Computed values

With r2SCAN+rVV10, we obtain for an I atom (bonded to Ti, and to Ti of the surface; one of 4 alike) of intact adsorbed TiI4 on pristine (001) facet of C54-type TiSi$_{2}$ (surface coverage 0.64 nm⁻²) (remark: the thin slab distorts; the surface is metastable, as it has a lower form; partly dissociated, with a bond stretched by over 18%) a bond length I-Ti of 3.06 Å, a bond length I-Ti (to the surface) of 2.90 Å and a height above the adsorbate-free surface's top heavy atom of 2.7 Å.